Calculated properties

Q: What does RPBE//rev-vdW-DF2 give for P/β-Mo2N(001) (atomic adlayer, Mo/N-terminated substrate) (surface cell area 1.08 nm²) (remark: not checked against measurements)?
A: The mean formation energy per adsorbate (18.5 per nm², against PH3(g) and H2(g)) is -0.17 eV.

Q: What does HSE06 on r2SCAN geometries give for an O atom (bonded to 3 In and 1 Zn at 1.95 to 2.30 Å) in a-In-Zn-O (cation ratio In:Zn = 1:1) (pristine, quenched model 3) (remark: such values missed their lab check; a learned potential made the glass)?
A: The quadrupole coupling C_Q of ¹⁷O is -1.83 MHz.

Task: estimate the transition-state theory on HSE06-D3(BJ)//r2SCAN+rVV10 result for the reaction O-H* + HfI4 → O-HfI3* + HI at a full inhibitor layer of (dimethylamino)trimethylsilane (bound by SiMe3(NMe2) + H* → SiC3H9* + C2H7N; 2.5 per nm²), less one molecule per cell, on amorphous HfO2 with 6.7 OH/nm² (1.19 nm² surface unit cell, gas-phase pressure of 10 Pa) (remark: not checked against measurements; a higher saddle may lie on the way; a lower path may exist; from a constrained structure, not a true saddle; one patch of a glass that a learned potential made; the rate leaves out the wait in a deeper state, so may be far too fast; the top may be a constrained point on the way into the layer; with estimated vibrations).
Answer: Arrhenius activation energy of the reaction from the adsorbed state (250 °C) 0.94 eV, log10 of the rate constant of the reaction from the adsorbed state in s⁻¹ (250 °C) 4.4, log10 of the reverse rate constant in s⁻¹ (250 °C) -3.0 and log10 of the reaction probability per collision (250 °C) 0.0

Q: What does LAK + Boltzmann transport with a constant mean free path give for InPd2 in #62 (geometry optimized at the r²SCAN level, axis convention b < a < c) (remark: not checked against measurements)?
A: The transverse orbital magnetoresistance Δρ/ρ (averaged over three axes, with field times mean free path at 100 T nm) is 3.1 %, the transverse orbital magnetoresistance Δρ/ρ (averaged over three axes, with field times mean free path at 1000 T nm) is 56 %, the longitudinal orbital magnetoresistance Δρ/ρ (averaged over three axes, with field times mean free path at 100 T nm) is 2.3 % and the longitudinal orbital magnetoresistance Δρ/ρ (averaged over three axes, with field times mean free path at 1000 T nm) is 36 %.

Task: estimate the r2SCAN+rVV10 + SOC result for Zn on Sn's site in free-standing monolayer SnSe (puckered) (remark: such values missed their lab check).
Answer: transition level above valence band (0/-2) 1.44 eV, transition level below conduction band (0/-2) -0.14 eV and transition level relative to the vacuum level (0/-2) -3.20 eV

Task: estimate the detailed balance with unit sticking on rev-vdW-DF2 result for the Al(N(CH3)2)2(Me-amd) adsorbate on the (Al,Ni)-terminated NiAl(110) slab (Me-amd: N,N'-dimethylacetamidinate) (remark: this method missed its lab check on binding energies).
Answer: log10 of the desorption rate constant in s⁻¹ (200 °C) 0.2, log10 of the desorption rate constant in s⁻¹ (300 °C) 4.2 and log10 of the desorption rate constant in s⁻¹ (400 °C) 7.1

Q: What does r2SCAN+rVV10//rev-vdW-DF2 give for the reaction Rh(hfac)(CO)* → Rh(hfac)* + CO* on Rh(211) (hfac: hexafluoroacetylacetonate) (remark: this method puts whole depositions too far uphill; the slab's lower magnetic state isn't used)?
A: The reaction energy (each species adsorbed separately) is -0.20 eV.

Task: estimate the transition-state theory on rev-vdW-DF2//r2SCAN+rVV10 (no better than guessing on published processes) result for the initial uptake of MoF6 with no inhibitor on bare Cu(111) versus amorphous Si3N4 with 4.3 NH2 and 4.3 NH per nm² (precursor pressure of 10 Pa) (remark: this method missed its lab check on sticking probabilities; first steps on ideal surfaces, not a film's selectivity; one patch of a glass that a learned potential made; the limits are for a further step that takes 1 s or no time; the slab has a lower form; this approach missed its lab check on selectivity).
Answer: lower limit of log10 of the uptake rate on Cu(111) over that on Si3N4 (250 °C) -16.3, lower limit of log10 of the uptake rate on Cu(111) over that on Si3N4 (400 °C) -14.8, lower limit of log10 of the uptake rate on Cu(111) over that on Si3N4 (550 °C) -13.9, upper limit of log10 of the uptake rate on Cu(111) over that on Si3N4 (250 °C) -5.5, upper limit of log10 of the uptake rate on Cu(111) over that on Si3N4 (400 °C) -3.8 and upper limit of log10 of the uptake rate on Cu(111) over that on Si3N4 (550 °C) -2.7

Task: estimate the LDA result for wurtzite Al0.75Sc0.25N doped with 8.33% Ga on the cation sites ((0001) thin film, in-plane biaxial strain 0%, one Al32Sc12Ga4N48 quasirandom supercell, homogeneous ferroelectric switching along the path through the planar h-BN-like configuration) (remark: not checked against measurements).
Answer: switching barrier 267.0 meV per formula unit and energy of the reversed state relative to the start, with the dopants left in place 4.7 meV per formula unit

Task: estimate the ωB97M-V//ωB97X-D3(BJ) result for gaseous IrCl3Br (name: bromotrichloroiridium) (remark: a ground state's spin is unsure).
Answer: electronic energy of the doublet relative to the quartet 0.04 eV

Task: estimate the scalar-relativistic MP2 result for an isolated Ni⁰–Ru⁰ atom pair (pair energy minus the sum of the isolated-atom energies, lowest state found) (remark: not checked against measurements).
Answer: interaction energy (0.7 Å apart) 550.6 eV and interaction energy (1.1 Å apart) 64.77 eV

Task: estimate the transition-state theory on HSE06-D3(BJ)//r2SCAN+rVV10 result for the reaction [C2H3O2]* + Hf(NMe2)4 → NMe2* + [C2H3O2]Hf(NMe2)3 (Hf(NMe2)4 = tetrakis(dimethylamido)hafnium) at a full inhibitor layer of acetic acid (bound by AcOH + OH* → C2H3O2* + H2O; 3.4 per nm²) on amorphous SiO2 with 4.1 OH/nm² (1.45 nm² surface unit cell, gas-phase pressure of 10 Pa) (remark: not checked against measurements; one patch of a glass that a learned potential made; the slab has a lower form; with estimated vibrations).
Answer: Arrhenius activation energy of desorption of the gaseous product (250 °C) 0.92 eV and log10 of the rate constant of desorption of the gaseous product in s⁻¹ (250 °C) 12.2

Q: What does r2SCAN+rVV10 give for the reaction O-H* + SiHCl3 → O-SiHCl2* + HCl (first ligand exchange) on amorphous InGaZnO4 with a surface OH density of 6.9 nm⁻² (1.16 nm² supercell) (remark: one patch of a glass that a learned potential made; charges from the smooth valence density)?
A: The Bader charge of the reacting O atom at the transition state is -1.48 e, the Bader charge of the reacting H atom at the transition state is 0.68 e, the Bader charge of the reacting Si atom at the transition state is 2.85 e and the Bader charge of the reacting Cl atom at the transition state is -0.71 e.

Task: estimate the optB88-vdW//rev-vdW-DF2 result for the reaction HCOO* → HCO* + O* on Ru(10-11) (remark: not checked against measurements).
Answer: reaction energy (each species adsorbed separately) -0.57 eV

Task: estimate the r2SCAN molecular dynamics result for the recoil ejection of F from the surface of hydrogen-terminated silicon (100)-(2×1) with singly capped dimer atoms and 5.1 × 10¹⁴ cm⁻² of fluorine in place of hydrogen (primary knock-on atom F in the topmost position, 1 F–Si bond to the slab, directed along the normal toward vacuum, 1.18 nm² cell, 0 K) (remark: this method missed its lab check on differences between elements' cohesive energies; from the kinematics of one elastic head-on hit from behind, so not a sputtering threshold).
Answer: minimum He ion energy to give the threshold recoil 11.7 eV, minimum Ne ion energy to give the threshold recoil 6.73 eV, minimum Ar ion energy to give the threshold recoil 7.69 eV, minimum Kr ion energy to give the threshold recoil 11.2 eV, minimum Xe ion energy to give the threshold recoil 15.2 eV and minimum electron energy to give the threshold recoil 55.2 keV

Task: estimate the r2SCAN+rVV10//rev-vdW-DF2 result for the surface step TaCl5* + AlH3* → AlH3Cl* + TaCl4* on the aluminum-terminated (110) face of Al3Ta (remark: this method puts whole depositions too far uphill; the program warned about an electronic state).
Answer: reaction energy (each species adsorbed separately) -0.85 eV